First-principles data

We ran HSE06 on a neutral Ge vacancy (next to 3 Si and 1 Sn) in monoclinic SnGe5Si8 in Cm (42-atom simulation cell, with respect to the elemental phases) (remark: doubtful: it includes the strain energy of another functional's geometry) and found that its defect formation enthalpy ΔHf is 2.42 eV.
We ran r2SCAN on monoclinic HfGe3Si2N8 in C2/m and found that its lattice parameter a is 10.03 angstrom, its cell length b is 5.809 angstrom and its unit-cell edge length c is 5.846 angstrom.
When the (110) tetragonal Y4ScCu5 surface in P4/mmm (slab thickness = 4.8 Å) is calculated with LDA (remark: doubtful: it includes the strain energy of another functional's geometry), the γ_surf is 1.28 J m⁻².
When a slab model of the (10-10) surface of Nb2RuAl3 (thickness ≈ 13 Å, indices referred to the ordered cell, Ge substituted for the outermost Al) is calculated with HISS+SOC, the computed Eg is 0.00 eV.